{"compound": "Li2MgPd4Al", "space_group": "R-3m, #166", "method": "DFT-r2SCAN", "real part of the dielectric constant at a wavelength of 633 nm": -9.8, "imaginary permittivity ε″ at 633 nm": 13}
{"compound": "Ir", "space_group": "P63/mmc", "method": "DFT-r2SCAN", "real part of the dielectric constant at a wavelength of 633 nm": -33, "imaginary permittivity ε″ at 633 nm": 42}